When TlAgTe (P-6m2) is calculated with PET-MAD-S 1.6 (machine-learned potential), the lowest zone-centre optic mode frequency (negative when imaginary) is 24.58 cm⁻¹. We ran LDA on bismuth thiochloride (BiSCl) (P3m1) (fixed BiSBr cell) and found that its lowest zone-centre optic mode frequency (negative when imaginary) is 107.2 cm⁻¹. We ran r2SCAN+D3(BJ) on Al2O11Ti4 (P-1) and found that its lowest zone-centre optic mode frequency (negative when imaginary) is 79.20 cm⁻¹, its average high-frequency dielectric constant is 3.770 and its mean long-wavelength refractive index is 1.942. When Ba2N2Br (C2/c) (-2.4% uniaxial strain along [100]) is calculated with PET-MAD-S 1.6 (machine-learned potential), the lowest zone-centre optic mode frequency (negative when imaginary) is 66.51 cm⁻¹.